Q: What does PBEsol give for Au₅Mo (space group #12)?
A: The magnetic moment is 0.1 μB/atom.

Q: What does r2SCAN+SOC give for AuV (space group #129) (under 16 GPa pressure)?
A: The near-Fermi-level density of states (DOS, window half-width ≈ 0.2 eV) is 0.585 states/eV per atom, the largest local spin magnetic moment μ_spin is 0.748 μB and the maximum absolute m_orb over all atomic sites is 0.006 μB.

Q: What does GW (G₀W₀@HSE06) give for ordered K₀.₅Na₀.₅AuSe (space group #38)?
A: The calculated E_g is 2.9 eV.

Task: estimate the optB88-vdW result for GeSe₂ (space group #186).
Answer: wavenumber of the lowest-lying optical phonon at the Brillouin zone centre (negative if imaginary) 20.84 cm-1

Task: estimate the r2SCAN result for Ag6InSn (space group Fm-3m).
Answer: formation energy per atom 0.0 eV atom⁻¹

Task: estimate the MACE-MPA-0 (machine-learned potential) result for ordered Sc₀.₂₅Ga₀.₅Al₀.₂₅N (space group #38) (under uniaxial strain of +0.75% in the [100] direction).
Answer: V/N 12 Å³/atom

Task: estimate the MGGAC result for Cu₂PS₄ (space group #121) (+2.4% (001) biaxial strain).
Answer: near-Fermi-level density of states (DOS, window half-width ≈ 0.2 eV) 0.826 states/eV per atom

Task: estimate the WC result for Cd₂RaP₂ (space group #164).
Answer: calculated E_g 0.4 eV